First-principles data

| crystal | system | method | remark | result |
|---|---|---|---|---|
| (100) silicon with a 2×1 dimer reconstruction and every dimer atom singly H-terminated | etch step H(g) → H (on the site's neighbour Si), with the surface's Si-Si parted (the first reaction of H• near the Si-Si back bond of (*Si)2(*SiH)SiH; biaxially strained by -2%), 1.14 nm² slab model | HSE06-D3(BJ)//r²SCAN+rVV10 | its k-points omit Γ, so the gap may be too wide | computed Eg of the thin slab before reaction, surface states included 2.11 eV; highest occupied level of the slab relative to the vacuum level before reaction -5.29 eV; slab LUMO energy vs. vacuum before the reaction step -3.18 eV; computed band gap of the thin slab with adsorbed products, including surface states 1.02 eV |
| hydroxylated α-cristobalite SiO₂(101) (single silanols, 4.9 OH/nm²) | reaction O-TiBr3* + H2O → O-TiBr2(OH)* + HBr (co-reactant's ligand exchange; following O-H* + TiBr4 → O-TiBr3* + HBr; the grafted Ti is bonded to one O of the surface), lateral cell size 1.63 nm² | HSE06-D3(BJ)//r²SCAN+rVV10 | - | computed thin-slab Eg including surface states prior to reaction 4.44 eV; highest occupied level of the slab relative to the vacuum level before the reaction -8.37 eV; energy of the slab's lowest unoccupied state relative to the vacuum level before reaction -3.92 eV; computed electronic gap of the thin slab model with its surface states in the TS structure 3.35 eV; computed electronic gap of the thin slab model with its surface states following the reaction and release of any volatile product 4.90 eV; slab HOMO energy vs. vacuum after reaction (any gas-phase product removed) -8.45 eV |
| hydroxylated m-HfO₂(1̄11) with 2.3 terminal OH, 2.3 bridging OH and 2.3 H₂O per nm² | reaction O-H* + AlCl3 → O-AlCl2* + HCl (first ligand exchange), lateral cell size 1.31 nm² | HSE06-D3(BJ)//r²SCAN+rVV10 | other bonds change too | computed electronic gap of the thin slab model with its surface states in the TS structure 5.66 eV; computed electronic gap of the thin slab model with its surface states following the reaction and release of any volatile product 5.70 eV; slab HOMO energy vs. vacuum after reaction (any gas-phase product removed) -7.80 eV; slab LUMO energy relative to vacuum after the reaction step (any gaseous product removed) -2.09 eV |